Calculated properties

CuHgO2 (C2/m) was studied in r2SCAN+U, where its formation energy equals -0.61 eV atom⁻¹.
CuMn2O3 (#8) was studied in r2SCAN+U, where its spin-spiral energy gain over the lowest collinear state equals 2.4 meV per magnetic atom, its twist rate of the spin spiral equals 503 ° per nm, its pitch length of the magnetic spiral equals 7 Å and its angle away from parallel or antiparallel alignment for the spiral's nearest rotating spins equals 31 °.
MnPt2 (#123) was studied in r²SCAN, where its density ρ equals 16.60 g/cc, its ΔE vs. competing phases equals 68 meV/atom, its cohesive energy (E_coh) equals 5.39 eV atom⁻¹ and its N(E_F) equals 0.31 per eV per atom.
TiTa3C4 (#221) was studied in r²SCAN, where its V/N equals 10.9 Å³ per atom.
Within r2SCAN+rVV10, Sc2SbTe5 (#156) is found to have a total magnetic moment per atom of 0.00 Bohr magnetons per atom.
ZrO2 (P63/mmc) was studied in r²SCAN, where its total magnetic moment per atom equals 0.00 Bohr magnetons per atom.
The (0001) surface of NaInSnSb (R-3m) was studied in r2SCAN+rVV10, where its surface energy per unit area equals 0.28 J/m2.
Within r2SCAN+rVV10, Sc2SnO4 (C2/c) is found to have a density ρ of 4.53 g/cc, a ΔE vs. competing phases of 63 meV/atom and a cohesive energy (E_coh) of 6.48 eV atom⁻¹.
Within r²SCAN, MnCoAl2 (R-3m) is found to have a shear modulus G of 71 GPa and a Young's modulus of 176 GPa.
BeSb2 (#141) was studied in r2SCAN+rVV10, where its formation energy equals 0.01 eV atom⁻¹.
Within r²SCAN, MgZr8Pb3C6 (#193) is found to have a shear modulus G of 87 GPa and a Young's modulus of 216 GPa.
Bi2PN (#36) was studied in r2SCAN+rVV10, where its formation energy equals 0.08 eV atom⁻¹.
In experiments on MgSiO3 (enstatite), the refractive index is 1.66 (at 589 nm, single listed value). In experiments on MgSiO3 (enstatite, Pbca), the size of the birefringence is 0.01 (at 589 nm). Within r2SCAN, of the electrons alone, at long wavelengths, MgSiO3 (C2/m) is found to have an optical refractive index of 1.675 and a double refraction of 0.037.
Bi2Mg8Te5 (#119) was studied in r2SCAN+rVV10, where its formation energy equals -0.78 eV atom⁻¹.
MgRu (P63/mmc) was studied in r²SCAN (remark: the magnetic order is undecided), where its total magnetic moment per atom equals 0.18 Bohr magnetons per atom.
Within r2SCAN+rVV10, YSbSe4 (#12) is found to have a formation energy of -1.04 eV atom⁻¹.